Calculated properties

Calculations on gaseous TeH(OH) with PBE0-D3(BJ) yield a R(Te-H), central atom-ligand of 1.667 Å, a R(Te-O), central atom-ligand of 1.964 Å, an intrinsic atomic orbital (IAO) charge of the central Te atom of 0.45 e and a Bader partial charge on the Te centre of 0.78 e.
Calculations on gaseous TeH(SiMe3) (name: hydrido(trimethylsilyl)tellurium) with ωB97X-D3(BJ) yield a distance between the central Te atom and a coordinating H atom of 1.653 Å, a Te–Si interatomic distance of 2.486 Å and a θ(H–Te–Si) of 92 °.
With ωB97X-D3(BJ), we obtain for gaseous TeHBr (name: bromohydridotellurium) a Te–H interatomic distance of 1.652 Å, a Te–Br interatomic distance of 2.469 Å and a θ(Br–Te–H) of 94 °.
Calculations on gaseous TeH (name: tellurium monohydride) with ωB97X-D3(BJ) yield a Te–H interatomic distance of 1.652 Å.
Calculations on gaseous TeH(CF3)⁻ (doublet, anion of: hydrido(trifluoromethyl)tellurium) with ωB97X-D3(BJ) yield a Te–H interatomic distance of 1.654 Å, a Te–C interatomic distance of 2.692 Å and a θ(C–Te–H) of 78 °.